{"formula": "BiSn4Ba", "sg": "Immm", "xc": "r2SCAN", "colour CIELAB (L*)": 87, "colour CIELAB (a*)": 0.00, "colour CIELAB (b*)": -1, "colour CIELAB (C*)": 1}
{"formula": "V4AlSiC2", "sg": "P-6m2", "xc": "r2SCAN", "colour CIELAB (L*)": 73, "colour CIELAB (a*)": 3, "colour CIELAB (b*)": -2, "colour CIELAB (C*)": 4}
{"formula": "Y6GaSi2", "sg": "Immm", "xc": "r2SCAN", "colour CIELAB (L*)": 76, "colour CIELAB (a*)": 2, "colour CIELAB (b*)": 1, "colour CIELAB (C*)": 2}
{"formula": "RuYB4", "sg": "Pbam", "xc": "r2SCAN", "colour CIELAB (L*)": 72, "colour CIELAB (a*)": -2, "colour CIELAB (b*)": 0.00, "colour CIELAB (C*)": 2}
{"formula": "TiTaPd4", "sg": "P4/mmm", "xc": "r2SCAN", "colour CIELAB (L*)": 76, "colour CIELAB (a*)": -1, "colour CIELAB (b*)": -3, "colour CIELAB (C*)": 3}
{"formula": "MgZn2-type Re2Tm", "xc": "r2SCAN", "colour CIELAB (L*)": 83, "colour CIELAB (a*)": 2, "colour CIELAB (b*)": 6, "colour CIELAB (C*)": 6}
{"formula": "Ni5ZrB2", "sg": "Immm", "xc": "r2SCAN", "colour CIELAB (L*)": 83, "colour CIELAB (a*)": -1, "colour CIELAB (b*)": 3, "colour CIELAB (C*)": 3}
{"formula": "RhCoTa2", "sg": "P4/mmm", "xc": "r2SCAN", "colour CIELAB (L*)": 79, "colour CIELAB (a*)": 1, "colour CIELAB (b*)": 2, "colour CIELAB (C*)": 2}
{"formula": "YGaAl2", "sg": "Cmcm", "xc": "r2SCAN", "colour CIELAB (L*)": 79, "colour CIELAB (a*)": 1, "colour CIELAB (b*)": -2, "colour CIELAB (C*)": 3}
{"formula": "AlZn2AuBa", "sg": "Imm2", "xc": "r2SCAN", "colour CIELAB (L*)": 84, "colour CIELAB (a*)": -1, "colour CIELAB (b*)": 5, "colour CIELAB (C*)": 5}
{"formula": "AuVNb2N", "sg": "P4/mmm", "xc": "r2SCAN", "colour CIELAB (L*)": 79, "colour CIELAB (a*)": 0.00, "colour CIELAB (b*)": -3, "colour CIELAB (C*)": 3}
{"formula": "Zn7Ir3", "sg": "C2/m", "xc": "r2SCAN", "colour CIELAB (L*)": 76, "colour CIELAB (a*)": 2, "colour CIELAB (b*)": 8, "colour CIELAB (C*)": 8}
{"formula": "BaPd2Sb2", "sg": "I4/mmm", "xc": "r²SCAN+rVV10", "colour CIELAB (L*)": 75, "colour CIELAB (a*)": -4, "colour CIELAB (b*)": 6, "colour CIELAB (C*)": 8}
{"formula": "Al3ZnRu2", "sg": "P4/mmm", "xc": "r2SCAN", "colour CIELAB (L*)": 76, "colour CIELAB (a*)": 1, "colour CIELAB (b*)": 5, "colour CIELAB (C*)": 5}
{"formula": "W3V5", "sg": "Cmmm", "xc": "r2SCAN", "colour CIELAB (L*)": 80, "colour CIELAB (a*)": 0.00, "colour CIELAB (b*)": 2, "colour CIELAB (C*)": 2}
{"formula": "BiNi2Zr2", "sg": "P4/mbm", "xc": "r2SCAN", "colour CIELAB (L*)": 78, "colour CIELAB (a*)": 2, "colour CIELAB (b*)": -2, "colour CIELAB (C*)": 3}